r2SCAN gives an In atom (with a share of the trapped electrons; neighbours O at 2.08, 2.09, 2.16 and 2.20 Å; nearest metal In at 2.93 Å; 2.3 Å from the defect) at an O vacancy (charge 0; the missing O was bonded to 2 In and 1 Ga; nearest metals In at 1.8 Å, In at 2.3 Å, Ga at 3.0 Å, Ga at 3.1 Å and Ga at 3.3 Å) in a-In-Ga-O (cation ratio In:Ga = 1:1) (remark: not checked against measurements; a learned potential made the glass; with the core hole its sign may differ) an In 1s BE shift (initial state only) vs. mean In BE of the defect-free film of 0.40 eV and an initial-state In 1s core-level binding energy shift relative to the same atom in the defect-free structure of 0.04 eV.